Simulation summary

Formula & Symmetry & Functional & Mean distance from the As site to its 6 nearest neighbours [Å] \\
\hline
monoclinic Sr$_{2}$LuAsO$_{6}$ & No. 12 & r²SCAN & 1.842 \\